DFT results

Within r2SCAN+rVV10, the reaction H* + H* → H2(g) (recombinative desorption) at the two atoms of one dimer (Si-H and Si-H) on H-terminated Si(001)-(2×1) with one subsurface Sb atom directly below the reaction site (2.36 nm² cell) (remark: its electronic state is in doubt) is found to have a H-H distance at the transition state (a bond that the reaction forms) of 1.02 Å, a Si-H distance at the transition state (a bond that the reaction breaks, shorter of two) of 1.79 Å, a Si-H distance at the transition state (a bond that the reaction breaks, longer of two) of 1.84 Å and a lower bound on the transition state's imaginary frequency of 1427 cm-1.

Within optB88-vdW//r2SCAN+rVV10, the reaction Ru(PhEt)(Et-chd) → C16H21Ru* + H* (by C-H scission; Ru(PhEt)(Et-chd) = (1-ethyl-1,4-cyclohexadiene)(ethylbenzene)ruthenium) on clean (110) facet of W (1.13 nm² cell) (remark: not checked against measurements) is found to have a reaction energy (from the separated reactants to the adsorbed products) of -5.02 eV.

Within rev-vdW-DF2, adsorbed CO on the (0001) surface of cobalt (0.85 nm² cell) (remark: not checked against measurements) is found to have a mean adsorption energy per adsorbate (negative if bound) (14.1 per nm²) of -1.51 eV.

An O atom (neighbours In at 2.08 Å (which has 5 O), Ga at 2.09 Å (5 O), In at 2.12 Å (5 O), Zn at 2.14 Å (5 O)) in amorphous InGaZnO_x (In/Ga/Zn molar ratio 5/1/6) (defect-free, quenched sample 4, 1 eV broadening, energy scale calibrated to ZnO's measured peak) was studied in LAK with a full core hole on r2SCAN geometries (remark: such values missed their lab check; a learned potential made the glass), where its onset of the O K-edge absorption (where the cross-section reaches 0.25 Mb) equals 532.02 eV, its centroid of the O K-edge absorption (over 528 to 548 eV) equals 538.39 eV, its peak energy of the O K-edge absorption (1st of 4 peaks) equals 534.5 eV, its peak energy of the O K-edge absorption (2nd of 4 peaks) equals 538.1 eV, its peak energy of the O K-edge absorption (3rd of 4 peaks) equals 539.9 eV and its peak energy of the O K-edge absorption (4th of 4 peaks) equals 544.6 eV.

Within one-shot HSE06 on r2SCAN+rVV10 orbitals and geometries, an isolated slab with 8 metal-atom layers built from bulk ferroelectric Pca21 ZrO$_{2}$ in the (101) orientation (polar axis c, with 3 HCl taken up on each face per 37 Å² cell) (remark: this method missed its lab check; it may have no barrier to the lower form; sensitive to the arrangement of H; only metastable; the k-mesh can miss a band edge) is found to have an ionisation energy (from the bulk band edge, polarization's positive face) of 9.37 eV and an ionisation energy (from the bulk band edge, polarization's negative face) of 9.74 eV.

Within r2SCAN+rVV10, an inhibitor layer of C6H6 (bound by C6H6 → C6H5* + ½ H2) on clean (110) facet of Mo (1.54 nm² cell) (remark: this method missed its lab check on layers' densities and losses) is found to have a saturation coverage (until sites run out or further molecules gain over 2.0 eV less than the first) of 2.6 molecules per nm².

A pair made of a lithium substitutional on zinc and a nitrogen substitutional on oxygen in InGaZnO$_{4}$ (P2/m) (Ga and Zn ordered in rows, charge -1, spin 1/2, on the O site with 2 Ga and 2 Zn at a mean 2.03 Å, about Cs symmetry, nucleus: N with 2 Ga at 1.90 Å and 1 Zn at 1.96 Å, part of the defect and with the most spin) was studied in DFT-HSE06, where its principal ¹⁴N hyperfine value (smallest in size) equals -7.35 MHz, its principal ¹⁴N hyperfine value (middle in size) equals -7.36 MHz, its principal ¹⁴N hyperfine value (largest in size) equals 115 MHz and its core-polarization part of the isotropic ¹⁴N hyperfine coupling equals -41.4 MHz.

Within transition-state theory on optB88-vdW//r2SCAN+rVV10, the reaction H2 → H* + H* (with one H going to the surface's N) on pristine TiN(100) (1.16 nm² cell, gas at 10 Pa) (remark: r2SCAN+rVV10 missed its lab check on barriers; the product can fall back, so it assumes a further step that takes 1 s; with estimated vibrations) is found to have a log10 of the net rate per site in s⁻¹, ignoring competing reactions (150 °C) of -19.1, a log10 of the net rate per site in s⁻¹, ignoring competing reactions (250 °C) of -17.4, a log10 of the net rate per site in s⁻¹, ignoring competing reactions (350 °C) of -16.3 and a log10 of the net rate per site in s⁻¹, ignoring competing reactions (450 °C) of -15.4.